{"formula": "a-InGaZnO4 at a low density of 4.75 g/cm³", "case": "Ga atom (bonded to 4 O at 1.83 to 1.88 Å) (the higher in coupling of 2 such), defect-free, melt-quenched sample 3", "xc": "LAK on r²SCAN geometries", "remark": "such values missed their lab check; a learned potential made the glass; the sign means little, as η is near 1", "quadrupole coupling C_Q of ⁷¹Ga [MHz]": 16.8}